Simulation summary

HSE predicts that a Si atom (bonded to 1 O at 1.59 Å and 2 Si at 2.30 to 2.32 Å; 0.0 Å from the defect's centre; 1.0 Å into the Si from the interface) at a Si dangling bond (backed by two Si and one O) (charge +1; 1.0 Å into the Si from the interface) in a stack of SiO2 on Si(001) (model 3) (remark: one small model of the interface) has an intrinsic-atomic-orbital (IAO) charge of Si (ground state) of 0.89 e.